r²SCAN predicts that PbIn<sub>2</sub>S<sub>4</sub> in Cmcm, #63 has a relative mass taken up as O<sub>2</sub> in the first step of 11.3 %.
r2SCAN+rVV10 gives Mn<sub>5</sub>CP<sub>2</sub> in Pbam, #55 (remark: the magnetic order is undecided) a maximum local moment m<sub>max</sub> of 2.64 μ_B, a magnetization of 0.00 T, a modulus of the electron spin polarization P(E<sub>F</sub>) of 0.00 % and a ferromagnetic stabilization energy relative to the lowest competing magnetic order of -34 meV per magnetic atom.
r2SCAN+rVV10 predicts that RuSbTe<sub>4</sub> in Pm, #6 (non-spin-polarized) has a density ρ of 7.32 g/cm³, a cohesive energy of 3.47 eV atom⁻¹ and a DOS(E<sub>F</sub>) of 0.285 per eV per atom.
r²SCAN predicts that YGaMoO<sub>6</sub> in P2<sub>1</sub>2<sub>1</sub>2<sub>1</sub>, #19 has a formation energy of -2.61 eV atom⁻¹.